Al2Ca3Ge3O12 (Ia-3d) by DFT-r2SCAN => total magnetic moment per atom 0.00 μB/atom
Cs2HgRuC6N6 (Fm-3m) by DFT-HSE06 => calculated minimum vertical gap between the valence and conduction bands 5.55 eV, calculated band-gap energy (incl. SOC) 5.39 eV
rock-salt RbF (Fm-3m) by DFT-r2SCAN => hole self-trapping energy 1.20 eV, self-trapped hole level depth 4.22 eV, energy barrier for small-polaron hopping of holes 0.16 eV
ZrU3N4 (Cmmm), neutral N vacancy defect, N-rich limit by DFT-r2SCAN => formation enthalpy 4.40 eV
Bi2ThSr (R-3m) by r²SCAN+rVV10 => volumetric mass density 8.38 g/cc, energy relative to competing phases -53 meV/atom, cohesion energy 4.36 eV per atom
CaRbCl3(121) surface (Pnma) by r²SCAN+rVV10 => specific surface energy 0.41 J m-2
LiTi4S8 (F-43m), (100) surface by DFT-PBEsol => WF 5.38 eV
HfY2O5 (C2/c) by DFT-HSE06 => calculated energy gap 6.25 eV